Calculated properties

When TlBi2O6 [P42/mnm] is calculated with DFT (r2SCAN), the bulk modulus K is 143 GPa.